Calculated properties

With HSEsol, we obtain for Zn2AlO2N in No. 36 a volume of 11 Å³/atom.
With HSE06 hybrid DFT, we obtain for epsilon-Lu2S3 (temperature: 300) a lattice thermal cond. κ_latt ∥ c (T = 300 K, HSE06, Boltzmann eq.) of 7.31 W/(m·K).
With r2SCAN+rVV10, we obtain for TlHfSe2 in No. 164 a density of 8.85 g cm⁻³, an energy relative to competing phases of 2 meV atom⁻¹, a cohesive energy (E_coh) of 4.77 eV per atom and a Fermi-level density of states of 0.43 per eV per atom.
Calculations on orthorhombic BeSiN2 in No. 33 with r2SCAN meta-GGA yield a formation energy per atom of -1.4 eV per atom.
With r2SCAN+rVV10, we obtain for RbIn2As2 in No. 12 a volume of 30 Å³/atom.
With Boltzmann equation in r2SCAN+U, we obtain for Gd3CuO6 in No. 2 (temperature: 300) (remark: without scattering by spins) a r2SCAN+U BTE lattice thermal conductivity κ_lat at 300 K, averaged over x, y and z of 3.36 W/(m·K), a lattice thermal conductivity along the least conductive direction at 300 K (BTE, r2SCAN+U) of 2.92 W/(m·K) and a lattice thermal conductivity anisotropy κ_max/κ_min at 300 K (r2SCAN+U, BTE) of 1.26.
Calculations on Cs2SnP2 in No. 72 with HSEsol yield a volume of 36 Å³/atom.
With r2SCAN meta-GGA, we obtain for PrIr3Be2 in No. 191 a volume of 15 Å³/atom.
Calculations on TiTaN in No. 156 with the Boltzmann equation for a metal (on r2SCAN's electron-phonon coupling, with PBEsol's spin-orbit correction) yield a conduction-electron mean free path at 300 K calculated with r2SCAN plus any correction for spin-orbit interaction of 12.1 nm, a phonon-limited electrical resistivity at 300 K of 21.63 micro-ohm cm, a r2SCAN resistivity of a square wire of width 8 nm at 300 K, including any spin-orbit correction of 39.9 micro-ohm cm, a Drude momentum relaxation time of electrons at 300 K in r2SCAN, with any spin-orbit coupling correction included of 22.0 fs, a resistivity anisotropy ρ_max/ρ_min (r2SCAN, with any spin-orbit correction) of 1.62 and a phonon-limited resistivity at 300 K along the most conductive direction (r2SCAN, with any spin-orbit correction) of 16.11 micro-ohm cm.
Calculations on Cu2GaAlTe2S2 in No. 5 with r2SCAN meta-GGA yield an a-axis lattice thermal conductivity at 300 K (r2SCAN, phonon BTE) of 5.05 W/(m·K), a κph(300 K) parallel to b from the Peierls–Boltzmann equation at the r²SCAN level of 5.01 W/(m·K), a lattice thermal conductivity along the c axis at 300 K (BTE, r2SCAN) of 5.33 W/(m·K), a r2SCAN BTE mean free path Λ50 at 50% thermal conductivity accumulation at 300 K of 120.9 nm, an average lattice thermal conductivity κL at 300 K without isotope scattering (Boltzmann transport equation, r2SCAN) of 5.16 W/(m·K) and a 4ph scattering rate Γ_4ph normalised by the total rate for heat-carrying modes at 300 K (BTE with r2SCAN force constants) of 13.8 %.
With r2SCAN meta-GGA, we obtain for NaNb3O8 in Ibam a formation energy per atom of -2.8 eV per atom.
Calculations on La2NiN in No. 63 with r2SCAN, from the Fermi surface yield a mean plasma frequency of 3.37 eV.